Calculations on the gas-phase insertion MoHCp(CO)3 + SiH2 → Mo(SiH3)Cp(CO)3 with ωB97X-D3(BJ) yield a Mo-H distance (broken bond, in the product) of 3.36 Å, a Mo-H Mayer bond order (broken bond, in the product) of 0.02, a Mo-Si distance (new bond in the product) of 2.54 Å, a Mo-Si Mayer bond order (new bond in the product) of 0.81, a Si-H distance (new bond in the product) of 1.49 Å and a Si-H Mayer bond order (new bond in the product) of 0.93.